DFT results

A surface Ga atom (bonded to F and 3 N; 1.7 Å below the surface's top heavy atom; one of 3 alike) of GaN (0001) face with adsorbed fluorine (F/top-layer Ga atomic ratio = 0.75) was studied in HSE06 ΔSCF on r²SCAN+rVV10 geometries (remark: its lab check passed, but had no case like this; the slab has an unscreened polarization field; the slab's own field lowers the top's lines by roughly 0.2 eV against the substrate's), where its core-level Ga 2p3/2 binding-energy shift (relative to the substrate's own line) equals -0.06 eV. A surface Ga atom (bonded to 4 O; 0.4 Å below the surface's top heavy atom; one of 4 alike) of clean β-Ga2O3(010) surface was studied in PBEsol ΔSCF on r²SCAN+rVV10 geometries (remark: its lab check passed, but had no case like this; the surface is metastable, as it has a lower form), where its core-level Ga 2p3/2 binding-energy shift (relative to the substrate's own line) equals 0.23 eV. A surface Ga atom (bonded to 3 O, and to F of the adsorbate; 1.1 Å below the adsorbate-free surface's top heavy atom) beside intact adsorbed MoF6 on InGaZnO4 (amorphous, bare surface) (0.86 nm⁻² coverage) was studied in PBEsol ΔSCF on r²SCAN+rVV10 geometries (remark: its lab check passed, but had no case like this; one small patch, and a learned potential made the glass; partly dissociated, with a bond stretched by over 18%; a bond of the surface opens), where its core-level Ga 2p3/2 binding-energy shift (relative to the substrate's own line) equals 1.01 eV. A Ga atom (in C6H19GaN3; bonded to 3 N, and to O of the surface) of reacted Ga(NMe2)3 (turned into C6H19GaN3 (with H from the slab, on O)) on SiO2(101) (α-cristobalite, single SiOH: 4.9 nm⁻²) (0.61 nm⁻² coverage) was studied in PBEsol ΔSCF on r²SCAN+rVV10 geometries (remark: not checked against measurements; other products may be lower), where its core-level Ga 2p3/2 binding-energy shift (relative to Ga bonded to 3 N in gaseous Ga(NMe2)3) equals 0.51 eV.